{"formula": "bare (110) surface of RuO2", "case": "ordered monolayer of the alcohol C4H10O (R-OH → RO* + H*, R = butyl, H* on a surface anion), 5.1 molecules per nm², 2 per cell", "xc": "rev-vdW-DF2", "remark": "this kind of calculation missed its lab check; r2SCAN+rVV10's magnetism here may be an artefact; such tilts were far too large; protons moved, so the layer isn't quite the equation's product; without spin, though the layer may be magnetic", "tail tilt ⟨θ⟩ from the surface normal [degrees]": 23}
{"formula": "bare Ta(110)", "case": "ordered monolayer of the carboxylic acid C7HF5O2 (R-COOH → RCOO* + ½ H2, R = pentafluorophenyl), 3.26 molecules per nm², 2 per cell", "xc": "rev-vdW-DF2", "remark": "this kind of calculation missed its lab check; such tilts were far too large; a carboxylate has bent over, and binds through its carbon too", "tail tilt ⟨θ⟩ from the surface normal [degrees]": 29.5}
{"formula": "Si(111), with one OH on each top Si atom", "case": "ordered monolayer of the silanetriol C18H40O3Si (O-H* + R-Si(OH)3 → O-Si(OH)2R* + H2O, R = octadecyl), 3.13 molecules per nm², 2 per cell", "xc": "rev-vdW-DF2", "remark": "this kind of calculation missed its lab check; such tilts were far too large; the silanes aren't cross-linked", "tail tilt ⟨θ⟩ from the surface normal [degrees]": 57}
{"formula": "bare (10-10) surface of AlN", "case": "ordered monolayer of the phosphonic acid C11H23O3P (R-PO(OH)2 → RPO3H* + H*, R = undec-10-enyl, H* on a surface anion), 2.59 molecules per nm², 2 per cell", "xc": "rev-vdW-DF2", "remark": "this kind of calculation missed its lab check; such tilts were far too large; protons moved, so the layer isn't quite the equation's product", "tail tilt ⟨θ⟩ from the surface normal [degrees]": 62.5}
{"formula": "bare Cu(110)", "case": "ordered monolayer of the carboxylic acid C11H5F17O2 (R-COOH → RCOO* + ½ H2, R = 1H,1H,2H,2H-perfluorodecyl), 3.72 molecules per nm², 2 per cell", "xc": "rev-vdW-DF2", "remark": "this kind of calculation missed its lab check; such tilts were far too large", "tail tilt ⟨θ⟩ from the surface normal [degrees]": 25.5}
{"formula": "bare (100) surface of TiC", "case": "ordered monolayer of the phosphonic acid C12H27O3P (R-PO(OH)2 → RPO3H* + ½ H2, R = dodecyl), 4.29 molecules per nm², 2 per cell", "xc": "rev-vdW-DF2", "remark": "this kind of calculation missed its lab check; such tilts were far too large", "tail tilt ⟨θ⟩ from the surface normal [degrees]": 40.5}
{"formula": "bare (110) surface of NiAl", "case": "ordered monolayer of the thiol C12H26S (R-SH → RS* + ½ H2, R = dodecyl), 3.46 molecules per nm², 2 per cell", "xc": "rev-vdW-DF2", "remark": "this kind of calculation missed its lab check; such tilts were far too large", "tail tilt ⟨θ⟩ from the surface normal [degrees]": 55}
{"formula": "Ta-terminated (0001) face of θ-TaN", "case": "ordered monolayer of the amine C4H11N (R-NH2 → RNH2*, R = butyl), 5.38 molecules per nm², 2 per cell", "xc": "rev-vdW-DF2", "remark": "this kind of calculation missed its lab check; such tilts were far too large", "tail tilt ⟨θ⟩ from the surface normal [degrees]": 24}
{"formula": "bare Al(111)", "case": "ordered monolayer of the thiol C11H22S (R-SH → RS* + ½ H2, R = undec-10-enyl), 4.15 molecules per nm², 2 per cell", "xc": "rev-vdW-DF2", "remark": "this kind of calculation missed its lab check; such tilts were far too large", "tail tilt ⟨θ⟩ from the surface normal [degrees]": 42.5}